First-principles data

| formula | space group | system | functional | theoretical minimum direct band gap [eV] |
|---|---|---|---|---|
| As4BeSi2Zn | No. 82 | - | SCAN0 | 2.526 |
| Ag2Br6Sn | No. 148 | P = 4 GPa | HSE06+D3 | 2.468 |